DFT results

compound & case & theory & distance between the central Ga and the leaving P [Å] \\
\hline
second intermediate of Ga-P bond breaking in the aqueous etching of GaP by H3PO4 (modeled with the Ga(OH)2(H2O)-PH2 cluster) & 2 further explicit waters, etchant at 1 mol/L, a path on which the metal first binds the new group; at this point: with the bond whole and a new group other than water on the metal & B3LYP-D4/C-PCM & 2.660 \\